DFT results

- amorphous InGaZnO4 of low density (4.75 g/cm³), O atom (bonded to 2 In and 1 Ga; 3.99 Å from the defect) at an O vacancy (charge +2; the missing O was bonded to 1 In, 1 Ga and 1 Zn; nearest metals Zn at 2.0 Å, In at 2.3 Å, Ga at 2.9 Å, Zn at 3.2 Å and Ga at 3.3 Å): HSE06 on r2SCAN geometries (remark: such values missed their lab check; a learned potential made the glass) ¹⁷O quadrupole coupling constant (C_Q) 4.77 MHz
- ZrBi in Cmcm, r2SCAN-optimized geometry with lattice parameters a < b < c: HSE06 + Boltzmann transport with a constant mean free path (remark: the same calculation in r2SCAN missed its lab check) single-band carrier concentration at 295 K from the absolute value of the mean RH 1.17 ×10²² cm⁻³, μH/λ at 295 K (mean free path λ in nm) 1.71 cm²/Vs
- the gas-phase dissociative ionization e⁻ + As(SH) → As + SH⁺ + 2 e⁻: ωB97M-V//ωB97X-D3(BJ) (remark: not checked against measurements) thermochemical reaction threshold ΔE(0 K) 12.89 eV
- polar orthorhombic (Pca21) ZrO2 with Ti on 12.5% of the cation sites, coherently strained (111) film, 0% biaxial, disorder represented by one Zr28Ti4O64 quasirandom cell, single ferroelectric domain, 1-axis long, 3-axis parallel to the fluorite-referenced polarization: r2SCAN+rVV10 (remark: not checked against measurements) substrate-clamped piezoelectric constant d33,f in the out-of-plane direction -4.82 pm/V
- Mg-doped Σ7 (321)[-111] symmetric tilt grain boundary in fcc Cu, solute replacing Cu at 3.0 Å from the GB plane, coverage of 1 atom per 0.96 nm²: r²SCAN (remark: this method missed its lab check) segregation energy relative to a substitutional site in bulk Cu (negative = favorable segregation) -0.16 eV
- intermediate of the gas-phase reaction MoOF4 + HOSiH2OSiH2OH → MoO(OSiH2OSiH2OH)F3 + HF, singlet, whose only reacting bonds are the old H-O and the new H-F, off the path; path: proton relay through the neighboring OH; second reactant: a molecular model of a pair of neighbouring silanols; surface modeled: silica: r2SCAN-D4//ωB97X-D3(BJ) (remark: not checked against measurements) enthalpy relative to the separated reactants at 298 K -81.9 kJ mol⁻¹
- wurtzite gallium(III) nitride, Ge_N defect, charge +2, spin 3/2, about C3v symmetry, nucleus: Ga with 4 N at 1.95 to 1.96 Å, 3.31 Å from the atom with the most spin: PBEsol on HSE06 geometries ⁶⁹Ga nuclear quadrupole coupling eQV_zz/h -4.01 MHz, spin density integrated over the atom's Voronoi cell 0.004 electrons
- unpassivated Si(100) with a p(2×2) asymmetric-dimer structure compared to a-HfO2 with 6.7 OH sites per square nanometer, initial uptake of AsH3 with no inhibitor, P_prec = 10 Pa: transition-state theory on rev-vdW-DF2//r2SCAN+rVV10 (no better than guessing on published processes) (remark: this method missed its lab check on sticking probabilities; first steps on ideal surfaces, not a film's selectivity; one patch of a glass that a learned potential made; the limits are for a further step that takes 1 s or no time; this approach missed its lab check on selectivity; uptake on HfO2 may be too low) lower limit of the log10 uptake rate ratio (bare Si/HfO2) at 400 °C 4.2, lower limit of the log10 uptake rate ratio (bare Si/HfO2) at 500 °C 2.0, lower limit of the log10 uptake rate ratio (bare Si/HfO2) at 600 °C 0.3, upper bound of log₁₀ of the uptake rate on bare silicon relative to HfO2 at 400 °C 16.7, upper bound of log₁₀ of the uptake rate on bare silicon relative to HfO2 at 500 °C 14.8, upper bound of log₁₀ of the uptake rate on bare silicon relative to HfO2 at 600 °C 13.3
- isolated Cr⁰–Re⁰ atom pair, lowest-energy state found, with respect to the isolated atoms: scalar-relativistic LDA (remark: not checked against measurements) pair interaction energy at an interatomic distance of 0.7 Å 668.1 eV, pair interaction energy at an interatomic distance of 0.8 Å 371.0 eV, pair interaction energy at an interatomic distance of 0.9 Å 210.1 eV
- otherwise H-covered Si(001)-2×1, band of the C-H stretch of CH bonded to C and Si (2 modes per cell) at the reacting site after the step C2H2(g) → C2H2* (at the two atoms of one dimer (bare Si and bare Si)), 2.4 nm² cell: rev-vdW-DF2 (remark: the product may have lower forms) intensity-weighted band centre (harmonic) 3023 1/cm
- gaseous Co(CO)2(NO)(NCMe), name: (acetonitrile)dicarbonyl(nitrosyl)cobalt: ωB97M-V without VV10//ωB97X-D3(BJ) (remark: spin-contaminated) dipole moment μ 7.69 D
- bulk ScF3 in Pm-3m, etch reaction ScF3(s) + CH4(g) → ScF2(CH3)(g) + HF(g): rev-vdW-DF2//r2SCAN+rVV10 (remark: only r2SCAN+rVV10 has a lab check's verdict) overall ΔE per removed atom 5.89 eV